DFT results

BiScSTe2, two-dimensional (2D) nanosheet, +1% biaxial strain in its plane
functional: r²SCAN
energy relative to the unstrained cell: 1.474 meV/atom
mean in-plane stress, positive in tension: 0.869 N/m

Ga2Al4PAs5 (P3m1), +2.4% shear strain between [0001] and [1-100]
functional: MACE-MPA-0 (machine-learned potential)
energy relative to the unstrained cell: 1.183 meV/atom
shear stress: 0.684 GPa

orthorhombic NbMoN2 (Pmm2, orthorhombic), -3.6% biaxial strain in the (001) plane
functional: PET-OMat-S (machine-learned potential)
energy relative to the unstrained cell: 64.72 meV/atom
mean in-plane stress, positive in tension: -28.80 GPa

trigonal Zn2SSe (P3m1, trigonal), -0.75% uniaxial strain along [0001]
functional: GGA-PBEsol
energy relative to the unstrained cell: 0.459 meV/atom
uniaxial stress, positive in tension: -0.845 GPa

trigonal In3GaN3As (P3m1, trigonal), -1% biaxial strain in the (11-20) plane
functional: GGA-PBEsol
energy relative to the unstrained cell: 1.552 meV/atom
mean in-plane stress, positive in tension: -1.706 GPa

tetragonal V2Se8I (I422, tetragonal), +1.5% uniaxial strain along [110]
functional: PET-MAD-S 1.6 (machine-learned potential)
energy relative to the unstrained cell: 0.419 meV/atom
uniaxial stress, positive in tension: 0.344 GPa

orthorhombic Sn2TiTaO6 (Pmm2, orthorhombic), +1% biaxial strain in the (001) plane
functional: SevenNet-l3i5 (machine-learned potential)
energy relative to the unstrained cell: 2.079 meV/atom
mean in-plane stress, positive in tension: 2.479 GPa

tetragonal LaRu2Ge2 (I4/mmm, tetragonal), -1% biaxial strain in the (110) plane
functional: MACE-MPA-0 (machine-learned potential)
energy relative to the unstrained cell: 2.988 meV/atom
mean in-plane stress, positive in tension: -2.524 GPa

Ti4CrC5 (R-3m), -1.5% biaxial strain in the (0001) plane
functional: GGA-PBE
energy relative to the unstrained cell: 7.775 meV/atom
mean in-plane stress, positive in tension: -8.785 GPa

orthorhombic Sr2ScNbO6 (Amm2, orthorhombic), +3% biaxial strain in the (010) plane, other dimensions held
functional: WC
energy relative to the unstrained cell: 23.01 meV/atom
mean in-plane stress, positive in tension: 8.374 GPa

Ba2ZrTiO6 (Fm-3m), -1% uniaxial strain along [110]
functional: LDA
energy relative to the unstrained cell: 1.196 meV/atom
uniaxial stress, positive in tension: -2.792 GPa

O3-NaScO2 (R-3m), +1.5% biaxial strain in the (0001) plane
functional: GGA-PBEsol
energy relative to the unstrained cell: 4.863 meV/atom
mean in-plane stress, positive in tension: 4.651 GPa

rhombohedral germanium monotelluride, +0.75% biaxial strain in the (0001) plane
functional: PET-OMat-S (machine-learned potential)
energy relative to the unstrained cell: 0.611 meV/atom
mean in-plane stress, positive in tension: 0.484 GPa

SnSi4C5 (I-4m2), +2.25% shear strain between [110] and [001]
functional: MACE-MPA-0+D3(BJ) (machine-learned potential)
energy relative to the unstrained cell: 2.938 meV/atom
shear stress: 3.700 GPa

trigonal ditantalum nitride (P-3m1, trigonal), -3.6% uniaxial strain along [0001]
functional: SevenNet-l3i5 (machine-learned potential)
energy relative to the unstrained cell: 14.69 meV/atom
uniaxial stress, positive in tension: -9.730 GPa

rhombohedral Mg3Zn2O5 (R-3m, rhombohedral), +3% uniaxial strain along [0001], other dimensions held
functional: rigid-ion Morse (force field)
energy relative to the unstrained cell: 8.297 meV/atom
uniaxial stress, positive in tension: 9.362 GPa